First-principles data

(001) CaZnAs surface [C2/m], 12.7 Å film
functional: DFT (r2SCAN)
theoretical minimum direct band gap: 1.243 eV